Simulation summary

PBEsol gives a (110) film of ScCuSe2 (about 11 Å thick (on the ordered crystal's own axes), with Te for the outermost Se) an ionization energy of 5.07 eV.